crystal	method	remark	rate per path of exchange with a surface atom (25 °C) [s⁻¹]	rate per path of exchange with a surface atom (100 °C) [s⁻¹]	rate per path of exchange with a surface atom (250 °C) [s⁻¹]	rate per path of exchange with a surface atom (400 °C) [s⁻¹]
single adsorbed tungsten atom on (100)-oriented copper strained 3% in biaxial tension	transition-state theory on PBEsol with r²SCAN+rVV10's prefactor	not checked against measurements; the adatom is metastable, as it's lower once it enters or rearranges the surface; functionals disagree on its spin; the prefactor is assumed, and may be tenfold off	6.2e+08	3.2e+09	2.1e+10	6e+10